formula	space group	system	method	remark	result
ordered AlSb0.5As0.5	P-4m2	Mn interstitial, ordered structure, atoms exchanged with the bulk elements	r²SCAN+rVV10 with HSE06 band edges	a lower state may be missing; not checked against measurements	E_form (E_F at midgap) 1.21 eV; preferred defect charge q with the electron chemical potential at mid-gap 2 e
Co2Si	Pnma	site-exchange disorder, Bragg–Williams S = 0.74 (1 perfect order, 0 complete disorder), ferromagnetic initial moments, no thermal vibrations, orientationally averaged	r²SCAN + Kubo-Greenwood on PBEsol geometries	not checked against measurements; may be somewhat high, as the method gives the perfect crystal a resistivity too; the host has few or slow carriers, so it may be off severalfold; any ferromagnetism of this host is weak, and may not be real; this functional tends to overestimate metals' moments	spin-up residual resistivity (spin parallel to the initial moments) 190 μΩ-cm; spin-down residual resistivity (spin antiparallel to the initial moments) 650 μΩ-cm
TiO2 (anatase, 16 f.u.) with Ti partially replaced by 3 Ta and 1 Li	-	fully optimized lattice, most stable atomic arrangement found	HSE06 on r²SCAN+rVV10 geometries	the same calculation in r2SCAN+rVV10 missed its lab check; the rutile cell can't hold a distortion that may lower it; these methods wrongly put other TiO2 phases below rutile	energy with the rutile phase taken as zero -64.8 meV per formula unit
MoSi2	I4/mmm	(001) cleavage through a layer of substitutional Ru on Mo sites, C11b-type structure, Ru coverage 2.44 nm⁻² (1 per 4 in-plane primitive cells), neutral supercell, cut across a 1.33 Å interplanar gap, both faces Si-terminated, Ru on the post-cleavage relaxed surface	r2SCAN meta-GGA	-	Bader charge on Ru -0.88 e; minimum Ru-Si distance 2.472 angstrom; height h_Ru above the highest host surface atom -1.36 angstrom
aqueous oxidation of the Si-H bond of Si-H on the dimer of a nine-atom cage cut from Si(100) and capped with H (a cluster model of silicon) by H2SO5	-	one-step oxidation by 1 molar preassociated etchant with 3 added explicit waters	ωB97M-V/SMD//B3LYP-D4	this method missed its lab check	free energy of the pre-reaction complex with respect to the isolated reactants at 25 °C 26.2 kJ mol⁻¹; ΔG_PC relative to isolated reactants (T = 25 °C) -393.7 kJ mol⁻¹
amorphous GaZnO_x (Ga/Zn = 2/1)	-	Zn atom (bonded to 4 O; 2.81 Å from the defect) at interstitial H (charge -1; as H on metal; nearest metals Ga at 1.6 Å, Zn at 2.1 Å, Zn at 2.8 Å, Ga at 2.9 Å and Zn at 3.5 Å)	r2SCAN meta-GGA	not checked against measurements; a learned potential made the glass; usually not the lowest form at this charge; includes a lasting rearrangement of the glass; without the cell's charged background, about 0.2 eV higher per unit of positive charge; with the core hole its sign may differ	initial-state Zn 1s binding energy relative to the average for zinc in the defect-free film -0.46 eV; ΔE_B(Zn 1s, initial state) with respect to the same site in the defect-free cell -0.03 eV
(110) CuBr	-	reaction Cu(TMEDA)* + Br* → Cu vacancy + CuBr(TMEDA)(g) (TMEDA = tetramethylethylenediamine) at a top Cu atom (originally bonded to 3 Br), 1.78 nm² supercell	RPBE//r²SCAN+rVV10	not checked against measurements; the whole slab distorted, so it may not be the real surface	energy change on desorption of the etch product -0.02 eV
OsSi	Pm-3m	-	PBEsol on rescaled r²SCAN geometries	not checked against measurements	bulk Sharvin conductance per unit area in the [100] direction at 300 K 0.445 ×10¹⁵ S/m²
exit-channel complex of the protolysis SiF3NH2(g) + NH3(g) → SiF2(NH2)2(g) + HF(g)	-	spin multiplicity 1	ωB97X-D3(BJ)	-	ΔS(298 K, 1 bar) relative to separated reactants -141.2 J/(mol K); Hirshfeld partial charge summed over the first reactant's atoms -0.15 e
reaction in which Br2 in water oxidizes the indium–antimony bond of the InSb model cluster In(OH)2(H2O)-SbH2	-	1 M etchant, +3 explicit H2O, multi-step oxidation	PBE0-D3(BJ)/SMD//B3LYP-D4	this method missed its lab check; no saddle was found, so a constrained structure stands in for it; in ωB97M-V/SMD it lies below a neighboring minimum, so is no barrier from that side; includes the metal's uptake of water; the metal may hold too few waters	ΔG(separated reactants → transition state 2) for forming the Sb–O bond at 25 °C -178.0 kJ mol⁻¹
reaction H2* → 2 H* on Rh(211) precovered with 2.2 MeCp per nm²	-	supercell area of 1.78 nm²	harmonic transition-state theory on optB88-vdW//rev-vdW-DF2	the same calculation in rev-vdW-DF2 missed its lab check on clean surfaces' barriers; any barrier to entering the layer is left out; no saddle, as the path falls straight to the products	log10 γ (reaction probability per gas-phase collision with the surface, no blocking by the layer, 300 °C) -0.1
clean Cu(111)	-	Br atom (in BrGa; bonded to Ga) of reacted GaBr3 (split into BrGa (on Cu) and 2 × Br (on Cu)), adsorbed at a surface density of 1.14 × 10¹⁴ per cm²	r²SCAN ΔSCF on r²SCAN+rVV10 geometries	not checked against measurements; other products may be lower	Br 3d5/2 BE shift, initial-state part (adsorbate-free surface WF added, reference: Br bonded to Ga in gas-phase GaBr3) -0.44 eV
Si0.5Ge0.5(100)-(2×1), with one H on each dimer atom, then modified (added O: 19.6 per nm²)	-	recoil ejection of OH from the surface, kick along the outward normal to the group OH as a whole, which has 1 O-Si bond to the surface and whose O lies 1.43 Å below the highest atom, 1.22 nm² cell at 0 K, one trajectory after a recoil of 7.25 eV	r²SCAN molecular dynamics	-	outward z-displacement of OH at time 6.19 fs 0.53 angstrom; outward z-displacement of OH at time 13.62 fs 1.05 angstrom; outward z-displacement of OH at time 22.49 fs 1.51 angstrom; outward z-displacement of OH at time 35.99 fs 2.03 angstrom; outward z-displacement of OH at time 51.88 fs 2.50 angstrom; outward z-displacement of OH at time 72.88 fs 3.01 angstrom
manganese-doped InP (F-43m) with a dopant concentration of 6.1×10²⁰ atoms/cm³ (3.12% of the indium replaced)	-	dopants neutral and periodically arranged, cell fixed at undoped r2SCAN+rVV10, Wyckoff site symmetry -43m, no SOC	TASK on r²SCAN geometries	the same calculation in HSE06 missed its lab check	theoretical Δ(E_C − E_V) of the pristine host with the same density p of jellium-compensated holes 0.015 eV; absorption-edge upshift ΔE (undoped host + jellium, same hole concentration p) 0.343 eV; optical effective mass of the undoped host with the same number of holes in a jellium background 0.500 m_0; unscreened plasma energy of the pristine host with as many holes and a uniform compensating background charge 1.30 eV
breaking of the Si–O bond in the SiO2 model compound Si(OH)F2-OSi(OH)3 by HF combined with H3PO4 under aqueous conditions	-	explicit solvation by 3 extra waters, 1 molar etchant in preassociated form, associative channel	ωB97M-V/C-PCM//B3LYP-D4	this method missed its lab check	free energy of the pre-reaction complex with respect to the isolated reactants at 25 °C 20.4 kJ mol⁻¹; relative Gibbs energy of TS1 (Si-F bond forming and H transfer, 25 °C, separated reactants taken as zero) 43.2 kJ mol⁻¹; free energy of intermediate 1 (adduct) at 25 °C with respect to the separated reactants 13.3 kJ mol⁻¹; Gibbs free energy change from the separated reactants to the second intermediate, an adduct, at 25 °C 51.3 kJ mol⁻¹; TS3 free energy vs. free reactants (Si-O bond rupture, 25 °C) 50.4 kJ mol⁻¹; ΔG_PC relative to isolated reactants (T = 25 °C) 41.0 kJ mol⁻¹
GaSb	-	O replacing Sb, total spin moment of 0 μB in the +1 charge state and 1 μB in the 0 charge state	DD-r²SCAN + one-dimensional multiphonon theory with HSE06 coupling	one charge is never the lowest (negative U); from an extrapolated curve; such values missed their lab check badly, and real capture can be far faster	direct multiphonon hole capture cross-section at 300 K, charge state 0 4.2e-15 cm²